First-principles data

the gas-phase dissociation Ta(NEtMe)3 → Ta(NEtMe)2 + NEtMe / B2GP-PLYP-D3(BJ)//ωB97X-D3(BJ) (remark: not checked against measurements) / bond dissociation energy at 0 K: 3.78 eV
gallium- and fluorine-doped tetragonal Hf$_{0.5}$Zr$_{0.5}$O$_{2}$ (space group P42/nmc) with Ga on 3.12% of the cation sites and F on 1.56% of the anion sites, stress-free, one quasi-random Zr16Hf15GaO63F cell / r²SCAN+rVV10 (remark: this method missed its lab check) / energy relative to the polar Pca21 phase: 38.9 meV per formula unit
bare Cu(111) versus amorphous HfO2 with 6.7 OH per nm², initial uptake of HfCl4 after the inhibitor 3-hexyne (100 Pa; a full layer wherever it stays), precursor at 10 Pa / transition-state theory on r²SCAN+rVV10 (no better than guessing on published processes) (remark: this method missed its lab check on sticking probabilities; first steps on ideal surfaces, not a film's selectivity; one patch of a glass that a learned potential made; the limits are for a further step that takes 1 s or no time; this approach missed its lab check on selectivity; uptake on Cu(111) is rough; uptake on HfO2 may be too high) / lower limit of log10 of the uptake rate on Cu(111) over that on HfO2 (250 °C): -10.5 / lower limit of log10 of the uptake rate on Cu(111) over that on HfO2 (350 °C): -11.3 / upper limit of log10 of the uptake rate on Cu(111) over that on HfO2 (250 °C): -0.1 / upper limit of log10 of the uptake rate on Cu(111) over that on HfO2 (350 °C): -0.3
InGaZnO$_{4}$ (amorphous, low density, 5.24 g/cm³), Ga atom (with a share of the trapped electrons; neighbours O at 1.84, 1.84 and 2.00 Å; nearest metal Ga at 2.42 Å; 3.32 Å from the defect) at interstitial H (charge -1; as a hydroxyl; nearest metals Zn at 2.5 Å, Ga at 2.7 Å, In at 2.9 Å, Ga at 3.3 Å and Ga at 3.6 Å) / r²SCAN ΔSCF (remark: not checked against measurements; a learned potential made the glass; metals trap two of the electrons, and in HSE06 such forms are almost never as stable as charge +1; includes a lasting rearrangement of the glass; without the cell's charged background, about 0.2 eV higher per unit of positive charge) / core-level Ga 2p binding-energy shift (relative to its element's mean in the defect-free film): -0.25 eV
reaction CO* → C* + O* on Si-terminated PtSi(011) (axes b < a < c) / r²SCAN+rVV10//rev-vdW-DF2 (remark: the same calculation in rev-vdW-DF2 missed its lab check; the surface itself rearranges; a much lower path may exist) / activation barrier from the adsorbed reactant: 2.41 eV / energy of the transition state relative to the gas-phase reactant: 1.63 eV
cubic BAs in F$\bar{4}$3m, Sb substitutional on As, neutral / DFT (PBEsol) / distance from Sb to B (the 4 nearest B): 2.20 Å / stretching force constant between Sb and B (the 4 nearest B): 10.0 eV/Å²
Pca2_1 ZrO$_{2}$(001) ferroelectric capacitor with CoAl(110) top and bottom electrodes in short circuit, 8 cation planes thick, CsCl-type CoAl strained to fit the film, abrupt single-domain model, polarization counted from cubic fluorite, planes counted from the interface that the polarization points away from / r²SCAN+rVV10 (remark: not checked against measurements; the electrode is strained by up to 6.5%) / mean cation Bader charge in cation plane 7: 2.68 e / mean cation Bader charge in cation plane 8: 2.38 e
Si-I, Ga hopping between interstitial positions, path: the lowest for long-range travel, charge +1 / HSE06 hybrid DFT / migration barrier: 1.37 eV
amorphous In-Ga-Zn oxide (In:Ga:Zn = 1:4:1), O atom (bonded to 1 In and 2 Ga at 1.85 to 2.08 Å) (the lower in coupling of 2 such), defect-free, quenched sample 2 / r2SCAN meta-GGA (remark: such values missed their lab check; a learned potential made the glass) / quadrupole coupling C_Q of ¹⁷O: 5.86 MHz / field-gradient asymmetry η: 0.46
wz-Al$_{0.75}$Sc$_{0.25}$N:Mg,Hf with 2.08% Mg and 2.08% Hf as percentages of all cation sites, stress-free, one quasi-random Al34Sc12HfMgN48 cell / r²SCAN+rVV10 / mean Born effective charge of Al (perpendicular to c): 2.61 e / mean Born effective charge of Al (along c): 2.72 e / mean Born effective charge of Sc (perpendicular to c): 2.99 e / mean Born effective charge of Sc (along c): 3.27 e / mean Born effective charge of Mg (perpendicular to c): 1.89 e / mean Born effective charge of Mg (along c): 1.92 e
cubic Y2O3 in Ia-3, Al on Y's site, charge 0, on the Y site with 6 O at 2.25 to 2.33 Å, atom: Y with 6 O at 2.22 to 2.45 Å, 3.9 Å from the defect / PBEsol ΔSCF on r²SCAN geometries (remark: such values missed their lab check, which had only other elements) / core-level Y 3d binding-energy shift (relative to the same site in the perfect crystal): 0.27 eV / core-level Y 3d binding-energy shift (relative to the mean over Y's sites in the perfect crystal): 0.25 eV
clean β-Si$_{3}$N$_{4}$(0001) surface, surface N atom (bonded to 2 Si, and to B of the adsorbate; 0.3 Å below the adsorbate-free surface's top heavy atom) beside reacted BCl3 (split into BCl2 (on N and Si) and Cl (on Si)), coverage 0.67 per nm² / PBEsol ΔSCF on r²SCAN+rVV10 geometries (remark: its lab check passed, but had no case like this; the surface is metastable, as it has a lower form; other products may be lower) / core-level N 1s binding energy (from the vacuum level of the adsorbate-free surface, calibrated to one measured line): 403.94 eV / core-level N 1s binding-energy shift (relative to the substrate's own line): 1.12 eV